Simulation summary

According to r²SCAN, La₂Ag₄ZnIn₃ (Amm2, no. 38) (remark: doubtful: the cell and its end members may not have kept one structure) has an energy of mixing from LaAg2Zn2 and LaAg2In2 in the I4/mmm structure of 1.045 meV/atom.